NiAs-type PtBi
functional: WC
computed bandgap: 0.00 eV
experimental value: band gap 0 eV (B8_1, a metal, no gap)

Mg2ScHg (space group I4/mmm)
functional: DFT-PBEsol
E_f: -0.28 eV atom⁻¹

HfZr2N (hafnium zirconium nitride) (space group Cmc2_1)
functional: DFT-r2SCAN
E_f: -1.07 eV atom⁻¹

Ba2CoB2O6 (space group R-3m), +3.6% (0001) biaxial strain
functional: HSEsol
maximum spin magnetic moment on a single atom: 2.744 μ_B

Ta2TiSi2C5 (space group P3m1), at 20 GPa
functional: SevenNet-0 (machine-learned potential)
cell volume per atom: 11.4 Å3/atom

CsY2H7 (cesium yttrium hydride) (space group Cmmm)
functional: DFT (LDA)
E_f: -0.49 eV atom⁻¹

Ba2PbTe3 (space group P-3m1)
functional: DFT-r2SCAN
hole effective mass (harmonic mean over directions): 0.578 m_0

hexagonal TaB2, uniaxial [11-20] strain of +3.6%
functional: DFT-r2SCAN
mean lateral strain ε_lat: -0.900 %

ScInSe3 (scandium indium selenide) (space group R3m)
functional: r2SCAN+rVV10
computed bandgap: 1.36 eV

VSn3S5Se3 (space group Cm)
functional: DFT-HSE06
maximum spin magnetic moment on a single atom: 1.160 μ_B

SiSe (space group Fm-3m)
functional: rev-vdW-DF2
cell volume per atom: 20.4 Å3/atom

Hf-Ta-Nb compound HfTa3Nb4 (space group Cmmm)
functional: DFT-HSE06
electronic DOS in a window of about ±0.2 eV centered on the Fermi energy: 1.233 states/eV per atom